Calculated properties

Ba3LaAg4(110) in P4/mmm, 5.6-Å-thick slab
functional: optB88-vdW
remark: doubtful: it includes the strain energy of another functional's geometry
surface energy γ: 0.73 J m⁻²

In2Te in Cmcm, (100) surface, 8.7 Å film
functional: DFT-r2SCAN
surface energy γ: 0.32 J m⁻²

HfZr5In6 in Immm, (001) surface, 19.8 Å film
functional: MACE-MPA-0 (machine-learned potential)
surface energy γ: 1.18 J m⁻²

HoSF(100) in P4/nmm, 7.5-Å-thick slab
functional: DFT-PBEsol
surface energy γ: 0.79 J m⁻²